Computed values

1. MoAs (I41md), (110) surface, 4.7 Å film: PBEsol average nearest-neighbour interatomic distance 2.503 Å, z<sub>max</sub> − z<sub>min</sub> of the slab's atomic positions 3.900 Å, shortest nearest-neighbor distance 2.486 Å
2. (100) orthorhombic RbAuS surface (Cmcm, No. 63), 16.5 Å film: HSE06 CBM depth below vacuum 1.99 eV
3. (110) orthorhombic NiCuO<sub>4</sub> surface (Imma, No. 74), 7.9 Å film: PBE (remark: doubtful: it includes the strain energy of another functional's geometry) surface energy σ 0.67 J m⁻²
4. CaAl2Si2-type BaCd2As2 (P-3m1), (10-11) surface, 10.6 Å film: PBEsol (remark: doubtful: it includes the strain energy of another functional's geometry) surface energy σ 0.39 J m⁻²
5. cubic ZrTi<sub>3</sub>N<sub>4</sub> (Pm-3m, No. 221), Mo<sub>Zr</sub> center, 1 in 4: PBEsol electronic DOS in a window of about ±0.4 eV centered on the Fermi energy 0.428 states/eV per atom
6. (110) tetragonal TiNiCu surface (I4mm, No. 107), 6.6 Å film: PBE electronic DOS in a window of about ±0.2 eV centered on the Fermi energy 0.769 states/eV per atom
7. rhombohedral Li<sub>2</sub>TaSbO<sub>6</sub> (R-3, No. 148): MACE-MPA-0+D3(BJ) (machine-learned potential) heat of formation -2.41 eV per atom
8. rhombohedral Y<sub>2</sub>ScAlN<sub>4</sub> (R-3m, No. 166), V<sub>Y</sub><sup>0</sup> center, 32-atom cell, from the pure elements: PET-OMat-S (machine-learned potential) defect formation energy 7.81 eV
9. rhombohedral AlGaZnO<sub>4</sub> (R3m, No. 160), N<sub>O</sub> center (next to 3 Ga), 6.25% N: PBE net spin magnetic moment per cell 1 μ_B, largest single-site spin moment (m<sub>max</sub>) 0.494 μ_B
10. Sn3S2Se4 (R3): r²SCAN+D3(BJ) lattice parameter a 6.529 Å, c-axis lattice parameter 18.43 Å, mass density 5.389 g/cm3, average nearest-neighbour interatomic distance 2.639 Å, average layer spacing d<sub>avg</sub> 6.144 Å
11. Bi<sub>4</sub>Sb<sub>2</sub>Te<sub>9</sub>, Bi<sub>Sb</sub><sup>0</sup> center in a sheet, 30-atom cell: PBEsol E<sub>vac</sub> − E<sub>VBM</sub> 5.19 eV
12. rock-salt PbTe, V<sub>Pb</sub><sup>0</sup> center, 32-atom cell, Te-rich: WC (remark: doubtful: it includes the strain energy of another functional's geometry) defect formation energy 1.37 eV
13. trigonal CdZn<sub>3</sub>O<sub>4</sub> (P3m1, No. 156), V<sub>Zn</sub><sup>0</sup> center (site 1 of 3), 32-atom cell: PBEsol (remark: doubtful: the moment doesn't fit the electron count, so bands are partly filled on this k-mesh) net spin magnetic moment per cell 1.776 μ_B, largest single-site spin moment (m<sub>max</sub>) 0.308 μ_B
14. tetragonal Li<sub>2</sub>Zn<sub>2</sub>SbP (P-4m2, No. 115): PBEsol average volume per atom 18.0 Å³/atom
15. (110) zinc-blende GaN surface, 4.8 Å film: r2SCAN CBM depth below vacuum 4.13 eV; vs experimental value: GaN (P63mc): electron affinity = 4.1 eV (n-type)
16. (100) rutile SnO<sub>2</sub> surface, 9.5 Å film: PBEsol average nearest-neighbour interatomic distance 2.039 Å, z<sub>max</sub> − z<sub>min</sub> of the slab's atomic positions 9.305 Å, shortest nearest-neighbor distance 2.013 Å
17. (010) orthorhombic Cd<sub>2</sub>SnO<sub>4</sub> surface (Pbam, No. 55), 5.1 Å film: PBE E<sub>vac</sub> − E<sub>VBM</sub> 5.64 eV
18. trigonal In<sub>4</sub>GaAlN<sub>6</sub> (P3m1, No. 156), V<sub>In</sub><sup>0</sup> center (site 3 of 4), 36-atom cell: PBE calculated highest occupied to lowest unoccupied eigenvalue gap 0.065 eV
19. (001) monoclinic MnFe<sub>2</sub>Ni<sub>3</sub> surface (P2/m, No. 10), 12.2 Å film: PBEsol net magnetic moment μ 1.62 Bohr magnetons per atom
20. Ti3MoN2 (Imm2), (010) surface, 4.1 Å film: r2SCAN average nearest-neighbour interatomic distance 2.012 Å, z<sub>max</sub> − z<sub>min</sub> of the slab's atomic positions 2.525 Å, shortest nearest-neighbor distance 1.972 Å
21. (001) C11b MoSi<sub>2</sub> surface, 11.8 Å film: PBE electron work function 4.47 eV; vs experimental value: MoSi2 (I4/mmm): work function = 4.5 eV (approximate mid-value of reported values)
22. α-SnO (P4/nmm, No. 129), F<sub>O</sub> center, 1 in 16: r²SCAN+rVV10 substitution energy E<sub>sub</sub> 0.06 eV
23. orthorhombic PbSnSSe (Pmm2, No. 25), V<sub>Pb</sub><sup>0</sup> center, 32-atom cell, from the pure elements: r²SCAN+rVV10 (remark: doubtful: it includes the strain energy of another functional's geometry) defect formation energy 1.74 eV
24. rhombohedral CdHgSTe (R3m, No. 160): PBEsol0 calculated maximum gap around the Fermi energy 0.958 eV, calculated highest occupied to lowest unoccupied eigenvalue gap 0.958 eV
25. monoclinic As<sub>4</sub>P (Cm, No. 8), V<sub>As</sub><sup>0</sup> center (site 4 of 8), 30-atom cell, P-rich: PET-OMat-S (machine-learned potential) (remark: doubtful: it includes the strain energy of another functional's geometry) defect formation energy 1.06 eV
26. (100) monoclinic ZrTiO<sub>4</sub> surface (C2/m, No. 12), 5.2 Å film: rigid-ion Morse (force field) (remark: doubtful) surface energy σ 1.30 J m⁻²
27. (11-20) hcp Re surface, 6.9 Å film: PBEsol electronic DOS in a window of about ±0.2 eV centered on the Fermi energy 0.906 states/eV per atom
28. (010) orthorhombic PtPdGe<sub>2</sub> surface (Pmn2<sub>1</sub>, No. 31), 5.7 Å film: LDA (remark: doubtful: it includes the strain energy of another functional's geometry) surface energy σ 1.67 J m⁻²
29. (100) monoclinic AuIn<sub>4</sub> surface (C2/m, No. 12), 12.1 Å film: SevenNet-0 (machine-learned potential) surface energy σ 0.25 J m⁻²
30. rhombohedral YSc<sub>2</sub>Al<sub>2</sub>N<sub>5</sub> (R3m, No. 160), Hf<sub>Sc</sub> center (site 2 of 2), 1 in 8: LAK (remark: doubtful: it includes the strain energy of another functional's geometry) substitution energy E<sub>sub</sub> -0.29 eV
31. CoPtNi (P2/m), (001) surface, 12.8 Å film: vdW-DF-cx electronic DOS in a window of about ±0.2 eV centered on the Fermi energy 1.288 states/eV per atom, spin polarization near E<sub>F</sub> -68.21 %, largest single-site spin moment (m<sub>max</sub>) 1.855 μ_B
32. AlIn2GaAs4 (P-42m): HSE06 calculated E<sub>g</sub> 1.12 eV